Computed values

Q: What does B3LYP give for tetragonal Ca₃CrZr₄(AsO₄)₈ in I-42m?
A: The calculated band gap is 3.0 eV.

Q: What does r2SCAN meta-GGA give for tetragonal TiNbC₂ in I4₁/amd?
A: The formation energy is -0.8 eV/atom.

Task: estimate the HSE06 hybrid DFT result for Hg2SnSiP4 in I-4.
Answer: formation energy -0.1 eV/atom

Task: estimate the r2SCAN meta-GGA result for the neutral O vacancy in orthorhombic Sr₂Al₆O₁₁ in Pnnm (oxygen-rich environment).
Answer: formation energy 6.4 eV

Task: estimate the r2SCAN meta-GGA result for trigonal K₄Zr₅O₁₂ in P-3m1.
Answer: depth of the self-trapped electron's level 1.12 eV, electron self-trapping energy 0.40 eV and depth of the level of an electron self-trapped on Zr 1.12 eV

Task: estimate the the study of a defect (r²SCAN, against HSE06's band edges) result for Ga-site Co in cubic Sc₃Ga₅O₁₂ in Ia-3d.
Answer: defect's formation energy in mid-gap, under the growth that favours it 0.21 eV and defect's formation energy in mid-gap on its cheapest site, under the growth that favours it 0.21 eV

Q: What does HSE06 hybrid DFT give for inverse perovskite Sr₃PbO (remark: without spin-orbit coupling)?
A: The calculated band gap is 0.1 eV.

Q: What does r²SCAN+rVV10 give for a (010)-oriented orthorhombic Ti₂Sn₃O₁₀ surface in Cmm2?
A: The ionization energy is 7.8 eV.

Q: What does DFT (PBEsol) give for a (110)-oriented chalcopyrite CuBSe₂ surface?
A: The ionization energy is 5.1 eV.

Task: estimate the r2SCAN meta-GGA result for La2Zn6Ge3 in P-62m.
Answer: density 7.02 g/cm³, energy above competing phases -18 meV/atom, cohesive energy 3.08 eV/atom and states at Fermi level 0.10 per eV per atom

Task: estimate the a hydrogen-like model (on r²SCAN's band mass) result for a F interstitial in monoclinic Cu₂Al₂Se₃S in C2 (remark: a hydrogen-like estimate).
Answer: defect's acceptor level, above the valence-band top 0.12 eV and defect's deepest level, from the nearer band edge 0.12 eV

Task: estimate the r²SCAN, against HSE06's band edges result for Ge-site Mo in alpha-Ga₄GeO₈.
Answer: defect's donor level, below the conduction-band bottom 1.06 eV and defect's deepest level, from the nearer band edge 1.52 eV

Task: estimate the r2SCAN meta-GGA result for rhombohedral FeCo₆Ga₃ in R3m.
Answer: net magnetic moment 1.1 μB/atom

Q: What does r²SCAN+rVV10 give for orthorhombic BaSi₂O₂N₂ in Pbcn?
A: The shear modulus is 50 GPa and the Young's modulus is 131 GPa.

Q: What does r2SCAN meta-GGA give for a (010)-oriented orthorhombic Pt₃Si surface in Pnma?
A: The surface energy is 1.7 J/m2.

Task: estimate the band alignment in G0W0 (on r²SCAN's bands) result for a (001)-oriented monoclinic NaAl(SO₄)₂ surface in C2/m.
Answer: ionisation energy by G0W0 at the most stable face 8.38 eV and electron affinity by G0W0 -1.50 eV